Computed values

Task: estimate the MACE-MPA-0 (machine-learned potential) result for CaSe$_{2}$ [C2/c] (remark: doubtful).
Answer: average volume per atom 26.2 A^3/atom

Task: estimate the HSE06 hybrid DFT result for AlCo$_{3}$Y$_{2}$ [R$\bar{3}$m].
Answer: average volume per atom 15.6 A^3/atom

Task: estimate the PET-OMat-S (machine-learned potential) result for CN$_{3}$Zr$_{4}$ [P$\bar{3}$m1].
Answer: average volume per atom 12.4 A^3/atom

Task: estimate the optB88-vdW result for CsLi2AsBr6 [R-3].
Answer: average volume per atom 32.6 A^3/atom

Task: estimate the r2SCAN meta-GGA result for ScSnIO6 [P312] (-1.2% biaxial strain in the (0001) plane).
Answer: average volume per atom 14.1 A^3/atom

Q: What does MACE-MPA-0 (machine-learned potential) give for Nb$_{2}$Ni [Fmmm]?
A: The average volume per atom is 15.7 A^3/atom.

Q: What does HSE06 hybrid DFT give for AlCo$_{2}$Ga$_{2}$ [P$\bar{3}$m1]?
A: The average volume per atom is 13.2 A^3/atom.

Q: What does DFT-LDA give for NiV [P2$_{1}$/m] (uniaxial [010] strain of +1.6%)?
A: The average volume per atom is 11.2 A^3/atom.

Q: What does GFN1-xTB (tight binding) give for As$_{3}$In$_{5}$P$_{2}$ [Cm] (at 6 gigapascals)?
A: The average volume per atom is 25.2 A^3/atom.

Task: estimate the BEEF-vdW result for BaGa [R$\bar{3}$m] (uniaxial [11$\bar{2}$0] strain of +3%).
Answer: average volume per atom 41.2 A^3/atom

Task: estimate the r2SCAN meta-GGA result for In2Ga3AlSb6 [Pmm2].
Answer: average volume per atom 31.0 A^3/atom

Task: estimate the EAM (force field) result for PdTa [P4/nmm] (+1.5% equibiaxial strain in (001)).
Answer: average volume per atom 17.2 A^3/atom